DFT results

crystal	symmetry	method	remark	mixing enthalpy with respect to C2/m NbSnS2Se2 and C2/m TaSnS2Se2 [meV atom⁻¹]
Nb1 S4 Se4 Sn2 Ta1	P-1, No. 2	r2SCAN+SOC	doubtful: it includes the strain energy of another functional's geometry	-1.620